Calculated properties

3R graphite (carbon), neutral H at an interstitial site, 32-atom simulation cell, -0.75% equibiaxial strain parallel to (0001); vdW-DF-cx (remark: doubtful); net spin magnetisation per cell 0.395 μ_B; largest single-site spin moment (m$_{max}$) 0.047 μ_B
GaAl5N6 (space group P31m), neutral N vacancy (site 1 of 3), 36-atom cell; r²SCAN; net spin magnetisation per cell 0.998 μ_B; largest single-site spin moment (m$_{max}$) 0.205 μ_B
ZnSiO$_3$ (zinc metasilicate) (space group No. 44), P substituting for O (site 3 of 4), 1 out of 30; DFT-LDA; net spin magnetisation per cell 1 μ_B; largest single-site spin moment (m$_{max}$) 0.274 μ_B
HfO$_8$Sn$_3$ (space group No. 21), vanadium substituting for Sn (site 2 of 2), 1 out of 12; GGA-PBEsol; net spin magnetisation per cell 1 μ_B; largest single-site spin moment (m$_{max}$) 0.728 μ_B
cubic rubidium hexabromostannate(IV), neutral Br self-interstitial, 36-atom supercell; r²SCAN (remark: doubtful: the cell's symmetry or starting geometry may have kept it from a lower structure); net spin magnetisation per cell 1 μ_B; largest single-site spin moment (m$_{max}$) 0.325 μ_B
GeSiO4 (space group P21), neutral F interstitial, 24-atom cell; GGA-PBE; net spin magnetisation per cell 1 μ_B; largest single-site spin moment (m$_{max}$) 0.509 μ_B
ordered Sn$_{0.25}$Si$_{0.75}$C (space group No. 215), P substituting for Sn, 1 out of 4; GGA-PBEsol (remark: doubtful); net spin magnetisation per cell 0.373 μ_B; largest single-site spin moment (m$_{max}$) 0.008 μ_B
cubic perovskite potassium trifluoromagnesate, Cu substituting for Mg, 1 out of 7; GGA-PBE; net spin magnetisation per cell 1 μ_B; largest single-site spin moment (m$_{max}$) 0.760 μ_B
α-quartz germanium(IV) oxide, Al substituting for Ge, dopant: Al, 11.1%; DFT-LDA; net spin magnetisation per cell 1 μ_B; largest single-site spin moment (m$_{max}$) 0.231 μ_B
ilmenite-type magnesium metastannate, Li substituting for Mg, 1 out of 8; r²SCAN; net spin magnetisation per cell 1 μ_B; largest single-site spin moment (m$_{max}$) 0.137 μ_B
monoclinic zinc tungsten oxide, vanadium substituting for W, 1 out of 4; optB88-vdW; net spin magnetisation per cell 0.996 μ_B; largest single-site spin moment (m$_{max}$) 0.152 μ_B
cubic sodium tetraselenoantimonate, As substituting for Se, 1 out of 16; GGA-PBE; net spin magnetisation per cell 1 μ_B; largest single-site spin moment (m$_{max}$) 0.245 μ_B